Computed values

According to DFT (r2SCAN), Be-site Y (Y(Be)) in alpha-beryllium oxide has an Y local moment for q = -2 (PAW sphere) of 0.52 Bohr magnetons.